Calculated properties

- monoclinic niobium tungsten telluride NbWTe4 [Cm, monoclinic], isolated sheet, 1L nanosheet: r2SCAN+D3(BJ) work function φ 5.08 eV
- MnPd$_4$Cu$_4$(110) slab [I4/mmm, No. 139], 11.1 Å slab: HISS work function φ 4.79 eV